Computed values

Task: estimate the rev-vdW-DF2 result for the band of the Si-Si stretch of SiH3 bonded to Si (mixed with the motion of the slab's own bonds; 2 modes per cell) at the reacting site after the step Si2H6(g) → SiH3* + SiH3* (at the two atoms of one dimer (bare Si and bare Si)) on Si(001)-(2×1) slab with the remaining surface sites passivated by hydrogen (2.4 nm² cell) (remark: the product may have lower forms).
Answer: intensity-weighted centroid of the harmonic frequencies 449 cm⁻¹

Task: estimate the r2SCAN+rVV10 result for a gain peak (mostly the O-H stretch of hydrogen-bonded OH bonded to Si; the higher in wavenumber of 2 such) in the infrared difference spectrum (after less before, reacting groups only, field normal to the surface, 20 cm-1 line width) of the step O-SiH3* + H2O → O-SiH2(OH)* + H2 (earlier: SiH3(NiPr2) binds at O-H and loses NiPr2 as HNiPr2) on OH-terminated α-cristobalite SiO2(101) with 4.9 single Si-OH groups per nm² (1.6 nm² cell) (remark: such values missed their lab check in r2SCAN+rVV10; the product may have lower forms).
Answer: ω_harm 3600 cm⁻¹